## Ba$_{3}$P$_{6}$O$_{6}$N$_{8}$ in P$\bar{3}$, N interstitial
r²SCAN with HSE06 band edges results
remark: further charges may be stable
double acceptor level (−/2−) above E$_{v}$: 2.03 eV
double acceptor level (−/2−) below E$_{c}$: 4.00 eV

## ceria (CeO2) in Fm-3m, interstitial W
r²SCAN with HSE06 band edges results
remark: further charges may be stable
transition level (6+/4+) above E$_{v}$: 1.63 eV
transition level (6+/4+) below E$_{c}$: 1.88 eV
transition level (4+/3+) above E$_{v}$: 2.01 eV
transition level (4+/3+) below E$_{c}$: 1.50 eV
triple donor level (3+/2+) above E$_{v}$: 2.03 eV
triple donor level (3+/2+) below E$_{c}$: 1.48 eV